Crystal, Symmetry, Case, Functional, Remark, Result
Rb2CaZn2SeS3, Cm, -, HSE, doubtful, mh* (harmonic average over directions) 0.729 m₀
CsTlTcFCl₅, "Imm2, orthorhombic", -, HSE, doubtful: it includes the strain energy of another functional's geometry, heat of formation -1.29 eV atom⁻¹
Ti₂SbTe₂, "R3̄m, rhombohedral", "2D sheet, 1 layer", rVV10, -, density of states within about 0.2 eV of the Fermi energy 0.736 states/eV per atom
L12 Pt3In, Pm-3m, "Ni substituting for Pt, 1 in 24", r2SCAN+rVV10, -, density of states within about 0.4 eV of the Fermi energy 0.703 states/eV per atom
CaIrP, -, "thin (100)-oriented layer, about 8 Å thick (on the ordered crystal's own axes)", GGA-PBEsol, -, density of states within about 0.2 eV of the Fermi energy 0.443 states/eV per atom
ordered Cd₀.₇₅Hg₀.₂₅S₀.₅Se₀.₅(112̄0) slab, "R3m, rhombohedral", 6.3 Å film, HSE, -, average nearest-neighbor distance ⟨dNN⟩ 2.533 angstrom; slab thickness d between the centres of the outermost atoms 4.689 angstrom; closest atom–atom distance 2.456 angstrom
trigonal LaF₃, -, "selenium at the fluorine position (next to 8 F and 4 La), 1 in 18", r2SCAN+rVV10, -, total spin moment per cell 1 μ_B; highest spin moment of any atom 0.604 μ_B
L10 MnAl, -, "tungsten at the manganese position, 1 in 16", r²SCAN, -, energy of substitution 0.92 eV
Mg₅Rh₆Sn(010) slab, "Cmmm, orthorhombic", 19.7 Å film, GGA-PBEsol, -, work function 4.35 eV
Sc₃BiTe₂(001) slab, "Immm, orthorhombic", 18.6 Å film, vdW-DF3-opt2, -, density of states within about 0.2 eV of the Fermi energy 0.809 states/eV per atom
CoAsS, "P2₁3, cubic", -, r²SCAN, -, median ħω of optical transitions 3.141 eV
YVGe, P4/nmm, "(100) surface, 9.6 Å film", GGA-PBEsol, -, surface energy per unit area 1.76 J m-2
HfPt₆Cu, "P4/mmm, tetragonal", "neutral copper-on-platinum antisite (next to 4 Hf and 8 Pt), 32-atom cell", GGA-PBEsol, -, density of states within about 0.4 eV of the Fermi energy 0.743 states/eV per atom
Y₃NiZn₂, "P2/m, monoclinic", -, HISS, -, density of states within about 0.4 eV of the Fermi energy 0.500 states/eV per atom
FeRuP₂, "C2, monoclinic", -, GGA-PBEsol, -, polycrystalline transverse sound velocity 2.895 km/s; Debye temperature from elastic constants 419.9 K
MgB₂C₂, "Pnnm, orthorhombic", "neutral carbon-on-boron antisite, 60-atom cell", vdW-DF-cx, "doubtful: the moment doesn't fit the electron count, so bands are partly filled on this k-mesh", total spin moment per cell 0.555 μ_B; highest spin moment of any atom 0.086 μ_B